[scalar-relativistic r²SCAN] isolated neutral Tl–Pb atom pair, lowest electronic state identified: highest occupied molecular orbital energy at a separation of 1 Å = -1.97 eV, highest occupied molecular orbital energy at a separation of 1.1 Å = -4.27 eV, highest occupied molecular orbital energy at a separation of 1.2 Å = -6.39 eV, highest occupied molecular orbital energy at a separation of 1.3 Å = -5.90 eV, highest occupied molecular orbital energy at a separation of 1.4 Å = -5.44 eV, highest occupied molecular orbital energy at a separation of 1.5 Å = -5.14 eV
[rev-vdW-DF2//r²SCAN+rVV10] CaO(100) at zero adsorbate coverage, reaction Ca* + B(CH3)3(g) → [1 B in Ca's place, with 1 CH3 adsorbed]* + Ca(CH3)2(g) at a top Ca atom (originally bonded to 5 O), 1.37 nm^2 surface supercell (remark: not checked against measurements): conversion-step reaction energy (negative = exothermic) = 4.43 eV
[transition-state theory on rev-vdW-DF2//r²SCAN+rVV10] Cu(111) (clean surface), Hf(NO3)4 adsorbed, simulation cell cross-section 0.88 nm² (remark: this method missed its lab check on desorption; the adsorbed molecule has a nearly broken bond): Arrhenius activation energy of molecular desorption at 250 °C = 0.69 eV, log10(k_des/s⁻¹) for molecular desorption at 150 °C = 10.1, log10(k_des/s⁻¹) for molecular desorption at 250 °C = 11.7, log10(k_des/s⁻¹) for molecular desorption at 350 °C = 12.8
[r²SCAN+rVV10 + harmonic transition-state theory on rescaled r²SCAN geometries and vibrations] Al (aluminium) (Fm-3m, no. 225), F interstitial migration, p(HF) = p(H2) = 1 bar, assuming a dilute solution and no compound formation (remark: not checked against measurements): log10 permeability in atoms/(m·s) at 100 °C = 2.9, log10 permeability in atoms/(m·s) at 400 °C = 9.7, log10 permeability in atoms/(m·s) at 800 °C = 13.0
[r²SCAN+rVV10 on r²SCAN geometries] an extra Li atom in densified amorphous SiO2, charge +1, mean over cells (remark: not checked against measurements; the glass is a bond-switching model): migration barrier over 10 Å from the lowest-energy site = 0.78 eV
[HSE06 on r²SCAN geometries] InGaZnO4 with an amorphous structure, 24 Zn atoms, non-defective cell, melt-quench realization 2 (remark: such values missed their lab check; a learned potential made the glass): absolute zinc-67 quadrupolar coupling C_Q averaged over all zinc atoms = 24.2 MHz, average magnitude of C_Q(⁶⁷Zn) for the 21 Zn atoms bonded to 4 O = 25.7 MHz
[rev-vdW-DF2] otherwise H-covered 3C-SiC(001)-2×1, band of the C-H stretch of CH bonded to C and Si (2 modes per cell) at the reacting site after the step C2H2(g) → C2H2* (at the two atoms of one dimer (bare Si and bare Si)), supercell cross-section 1.5 nm² (remark: not checked against measurements; the product may have lower forms): IR intensity per cell with the field normal to the surface = 19 km/mol
[r²SCAN+rVV10] W substituting for Ti at the 180° domain wall on (100) in tetragonal BaTiO3, a and b fixed to the SrTiO3 lattice, q = +2, defect site (0.5, 0.5, 0.5) in the paraelectric reference cell, 65 Å² of wall per defect (remark: not checked against measurements; uncorrected for its images' field, which can attract the wall): E_bind (defect–wall, positive when attractive) = 0.002 eV, defect energy offset between the two domains, magnitude = 0.000 eV
[HSE06] Cl on O's site in amorphous In-Ga-Zn oxide (In:Ga:Zn = 1:4:1), at an O site originally bonded to Ga at 1.90 Å, Ga at 1.90 Å, Ga at 1.92 Å, Fermi level at the conduction band minimum, against ½Cl2 and ½O2 (remark: a learned potential made the glass; not checked against measurements; one site in one model; may include the glass's own relaxation; includes a lasting rearrangement of the glass): ΔEf (charge +1) = 2.72 eV, ΔEf (charge -1) = 3.19 eV
[rev-vdW-DF2] elementary step Al(C2H5)3* + Ti(CH3)Cl3* → Al(C2H5)3Cl* + Ti(CH3)Cl2* on the Al-terminated (110) surface of γ-TiAl (remark: the saddle is only one stage's, and another may be higher; DFT didn't follow the whole path): r(Ti···Cl) of the scissile bond in the transition structure = 3.43 Å, d(Al–Cl) at the transition state for the incipient bond = 2.52 Å, ν_imag of the transition state (magnitude, slab frozen) = 49 cm^-1, net charge on the adsorbate at the saddle point (Bader partitioning) = -1.96 e, zero-point energy correction to the forward activation energy = -0.04 eV
[r²SCAN+rVV10] zero-bias junction of w-Al0.75Sc0.25N(0001) with Ta-terminated TaN(111) on both sides, film thickness 8 cation planes, less abundant cation ordered in zigzag chains, rock-salt-structured TaN strained in-plane to match the film, atomically sharp interfaces, single-domain state (remark: not checked against measurements): mean out-of-plane polar cation–anion displacement δz in the bulk crystal = 0.55 Å
[transition-state theory on HSE06-D3(BJ)//r²SCAN+rVV10] otherwise clean Ge(001)-2×1 at ε∥ = −1.5%, reaction SiH2* → SiH* + H* (decomposition of an adsorbed fragment; the group's H moves to a surface Ge atom that is two bonds from its site) bridging the two atoms of one dimer (Ge and Ge), periodic surface cell, 2.48 nm² (remark: r2SCAN+rVV10 missed its lab check on barriers): log10 of the rate coefficient for crossing the barrier, in s⁻¹, at 300 °C = 0.7, log10 of the rate coefficient for crossing the barrier, in s⁻¹, at 400 °C = 2.5, log10 of the rate coefficient for crossing the barrier, in s⁻¹, at 500 °C = 3.9
[r²SCAN] amorphous In-Zn oxide (In:Zn = 1:1), H atom (neighbours In at 1.84 Å (which has 5 O), Zn at 1.93 Å (4 O); nearest O at 2.42 and 2.53 Å) at interstitial H (charge -1; as H on metal; nearest metals In at 1.8 Å, Zn at 1.9 Å, In at 2.5 Å, In at 2.8 Å and Zn at 2.8 Å) (remark: such values missed their lab check, which had only other elements; a learned potential made the glass; usually not the lowest form at this charge): ²H quadrupolar coupling constant (C_Q) = 0.052 MHz, electric field gradient asymmetry parameter = 0.12
[HSE06 on r²SCAN geometries] amorphous indium gallium zinc oxide with an atomic ratio of In:Ga:Zn = 1:1:4, O atom (bonded to 1 In, 1 Ga and 2 Zn; 3.23 Å from the defect) at an O vacancy holding one H (charge +1; as H on metal; the missing O was bonded to 1 In and 3 Zn; nearest metals Zn at 1.9 Å, Zn at 1.9 Å, Zn at 1.9 Å, In at 2.4 Å and Zn at 3.4 Å) (remark: such values missed their lab check; a learned potential made the glass): ¹⁷O C_Q = 4.51 MHz
[HSE06 on r²SCAN geometries] amorphous gallium-zinc oxide (1:1 Ga:Zn), H atom (neighbours Zn at 1.58 Å (which has 3 O), Zn at 1.71 Å (4 O); nearest O at 2.51 and 2.73 Å) at an O vacancy holding one H (charge 0; as H on metal; the missing O was bonded to 1 Ga and 2 Zn; nearest metals Zn at 1.5 Å, Zn at 2.1 Å, Ga at 2.7 Å, Ga at 3.0 Å and Ga at 3.4 Å) (remark: not checked against measurements; a learned potential made the glass; this form is never the stable one in HSE06): one-third of the trace of the ¹H hyperfine tensor = 8.2 MHz, ¹H hyperfine interaction along the principal axis of weakest coupling = 7.0 MHz, ¹H A-tensor principal value (middle by absolute value) = 7.5 MHz, principal ¹H hyperfine coupling constant of greatest magnitude = 10.1 MHz
[r²SCAN+rVV10] amorphous HfSiO4, reaction Hf-O + H2O → Hf-OH + H-O of one molecule with one Hf-O bond, at one 2.01 Å bond picked for a low transition state, with the attacked Hf bonded to 6 O, and the leaving O to 1 Si and 1 Hf at an angle of 103° to the bond (remark: barely checked against measurements; a learned potential made the glass; other bonds change too; probably about 0.2 eV too low, to judge by coupled cluster on molecules; the search is unsure in glasses with a metal; next to no barrier is left with zero-point energy; the attacked bond doesn't fully break): Ea (from the molecule's lowest state next to the bond) = 0.05 eV